At the rev-vdW-DF2 level, the band of the torsion of OH bonded to Ga (one mode per cell) at the reacting site before the step O-H* + Si2Cl6 → O-Si(SiCl3)Cl2* + HCl (SiCl3 = trichlorosilyl) on a-InGaZnO₄ surface at a coverage of 6.9 OH/nm² (cell area 1.2 nm²) (remark: not checked against measurements; one small patch, and a learned potential made the glass) shows an IR band intensity per simulation cell (electric field along the surface normal) of 15 km/mol. At the r2SCAN+rVV10 level, the band of the antisymmetric deformation of CH3 bonded to N (mixed with the umbrella of CH3 bonded to N; the lower in wavenumber of 2 such; 2 modes per cell) at the reacting site after the step SiMe3(NMe2) → SiMe3* + NMe2* on clean GaN(101̄0) (cell area 1.0 nm²) (remark: not checked against measurements; the product may have lower forms) shows an IR band intensity per simulation cell (electric field along the surface normal) of 2.2 km/mol. According to PBEsol, the band of the Si-O stretch of OH bonded to Si (mixed with the bend of OH bonded to Si; motion of the slab's own bonds; 5 modes per cell) at the reacting site before the step O-SiMe3* + HfCl4 → O-HfCl3* + SiMe3Cl (earlier: SiMe3(NMe2) binds at O-H and loses NMe2 as HNMe2) on (101) surface of α-cristobalite SiO₂ with 4.9 Q³ silanols/nm² (cell area 1.6 nm²) (remark: not checked against measurements) has an IR band intensity per simulation cell (electric field along the surface normal) of 340 km/mol. According to r2SCAN+rVV10, the band of the Si-O stretch of O bonded to Hf and Si (mixed with the symmetric Hf-O stretch of O bonded to Hf and Si; the higher in wavenumber of 2 such; one mode per cell) at the reacting site after the step O-H* + O-HfCl3* → (O)2HfCl2* + HCl (earlier: HfCl4 binds at O-H and loses Cl as HCl) on Si(100)-(2×1), with one OH and one H on each dimer, and every OH on the same side of the row (1.2 nm² cell) (remark: not checked against measurements; the product may have lower forms) has an IR band intensity per simulation cell (electric field along the surface normal) of 300 km/mol. At the rev-vdW-DF2 level, the band of the antisymmetric Hf-O stretch of O bonded to three Hf (mixed with the bend of OH bonded to three Hf; antisymmetric Hf-O stretch of OH bonded to two Hf; the 2nd highest in wavenumber of 3 such; one mode per cell) at the reacting site after the step O-H* + HfCl4 → O-HfCl3* + HCl on OH-terminated monoclinic HfO₂(001) (7.6 bridging OH nm⁻²) (cell area 1.1 nm²) (remark: not checked against measurements; the product may have lower forms; less sure, as it couples to atoms that were held) shows an IR band intensity per simulation cell (electric field along the surface normal) of 2.4 km/mol. According to PBEsol, the band of the symmetric C-H stretch of CH3 bonded to Si (2 modes per cell) at the reacting site after the step SiMe3* → SiMe2* + Me* (earlier: SiMe3(NMe2) dissociates at its bond to NMe2) on bare Ir(111) (1.0 nm² cell) (remark: not checked against measurements; the product may have lower forms) has an IR band intensity per simulation cell (electric field along the surface normal) of 1.2 km/mol. At the PBEsol level, the band of the symmetric C-H stretch of CH3 bonded to N (6 modes per cell) at the reacting site after the step Hf(NMe2)4 → Hf(NMe2)3* + NMe2* on Ru(0001) surface with a (2×2) overlayer of O in hcp hollows at 0.25 ML coverage (cell area 1.0 nm²) (remark: not checked against measurements; the product may have lower forms) shows an IR band intensity per simulation cell (electric field along the surface normal) of 110 km/mol. At the PBEsol level, the band of the Si-N stretch of NH2 bonded to Si (one mode per cell) at the reacting site after the step N-H* + SiMe3Cl → N-SiMe2Cl* + CH4 on NH₂/NH-terminated β-Si₃N₄(0001) (6.0 NH₂ nm⁻², 6.0 NH nm⁻²) (cell area 1.5 nm²) (remark: not checked against measurements; the product may have lower forms; rough, from few k-points) shows an IR band intensity per simulation cell (sum over both field directions parallel to the surface) of 150 km/mol. According to rev-vdW-DF2, the band of the symmetric C-H stretch of CH3 bonded to Si (3 modes per cell) at the reacting site after the step SiMe3(NMe2) → SiMe3* + NMe2* on pristine Cu(100) (cell area 1.0 nm²) (remark: not checked against measurements; the product may have lower forms) has an IR band intensity per simulation cell (electric field along the surface normal) of 35 km/mol. At the PBEsol level, the band of the antisymmetric Mo-C stretch of C bonded to Co, three Mo and O (mixed with the Co-C stretch of C bonded to Co, three Mo and O; the lower in wavenumber of 2 such; one mode per cell) at the reacting site after the step CoCp(CO)2 → Co(C5H5)(CO)* + CO* on pristine Mo(110) (cell area 1.1 nm²) (remark: not checked against measurements; the product may have lower forms) shows an IR band intensity per simulation cell (electric field along the surface normal) of 0.0 km/mol.